{"compound": "monoclinic SbAsTe3", "space_group": "C2/m, #12", "system": "positive charge carriers (holes)", "method": "HSE06 with spin–orbit coupling", "highest power factor over relaxation time (300 K) [×10¹⁰ W/(m K² s)]": 14, "highest power factor over relaxation time (600 K) [×10¹⁰ W/(m K² s)]": 33, "highest power factor over relaxation time (900 K) [×10¹⁰ W/(m K² s)]": 53}
{"compound": "BaCuPd2F8", "space_group": "P-1", "method": "DFT (r2SCAN)", "remark": "without LO-TO splitting", "top optical phonon [cm⁻¹]": 545}
{"compound": "orthorhombic Ba2SiS4", "space_group": "Pnma, #62", "system": "positive charge carriers (holes)", "method": "r2SCAN with spin–orbit coupling", "highest power factor over relaxation time (300 K) [×10¹⁰ W/(m K² s)]": 22, "highest power factor over relaxation time (600 K) [×10¹⁰ W/(m K² s)]": 37, "highest power factor over relaxation time (900 K) [×10¹⁰ W/(m K² s)]": 41}
{"compound": "Cu2V2O7", "space_group": "P-1", "method": "DFT (r2SCAN)", "mean phonon frequency (Cu) [cm-1]": 198, "mean phonon frequency (V) [cm-1]": 404, "mean phonon frequency (O) [cm-1]": 435}
{"compound": "monoclinic MgZn3W4O16", "space_group": "P2, #3", "method": "DFT (r2SCAN)", "static permittivity": 17}
{"compound": "CoPtRuO6", "space_group": "P-31c", "method": "r2SCAN+U", "remark": "without LO-TO splitting", "top optical phonon [cm⁻¹]": 620}
{"compound": "CuMnCrS4", "space_group": "Imma", "system": "at 300 K", "method": "DFT (r2SCAN)", "frequency below which heat is carried in 100 nm grains (50%) [cm-1]": 76, "frequency below which heat is carried in 100 nm grains (90%) [cm-1]": 178}
{"compound": "rhombohedral AlAsO3", "space_group": "R-3, #148", "system": "temp. 600 K", "method": "r2SCAN+rVV10", "median free path (heat carriers) [nm]": 60, "median speed (heat carriers) [km/s]": 4.6, "median lifetime (heat carriers) [ps]": 10}
{"compound": "monoclinic CaTe3O8", "space_group": "C2/c, #15", "system": "temp. 300 K", "method": "DFT (r2SCAN)", "median speed (heat carriers along the best direction) [km/s]": 2.3, "median lifetime (heat carriers along the best direction) [ps]": 11}
{"compound": "rhombohedral Bi2TeSe2", "space_group": "R3m, #160", "method": "r2SCAN+rVV10 and r2SCAN", "largest longitudinal e [C/m²]": 0.46, "largest longitudinal d [pC/N]": 14.4, "largest shear d [pC/N]": 25.2, "size of hydrostatic d [pC/N]": 11.9, "largest longitudinal g [mV m/N]": 88.8, "largest thickness coupling k2 [%]": 3.6}
{"compound": "monoclinic Ba3Al10TiO20", "space_group": "C2/m, #12", "system": "temp. 600 K", "method": "DFT (r2SCAN)", "median free path (heat carriers) [nm]": 24, "median speed (heat carriers) [km/s]": 3.0, "median lifetime (heat carriers) [ps]": 7.4}
{"compound": "monoclinic Ag2HgSnTe3S", "space_group": "Cm, #8", "method": "r2SCAN with spin–orbit coupling", "remark": "The undoped crystal's own electrons and holes change the coefficient by 10 μV/K or more up to 10¹⁸ per cm³ at 300 K, up to 10¹⁹ at 600 K and up to 10²⁰ at 900 K, and the second set's often at heavier doping and lower temperature too. Those values, of which some even have their sign reversed, hang on the gap, and on giving electrons and holes the same relaxation time. r2SCAN usually makes a gap too narrow. HSE06 gives these bands a gap of 0.43 eV", "undoped Seebeck coefficient (third, 300 K) [μV/K]": -230, "undoped Seebeck coefficient (third, 600 K) [μV/K]": -161, "undoped Seebeck coefficient (third, 900 K) [μV/K]": -134}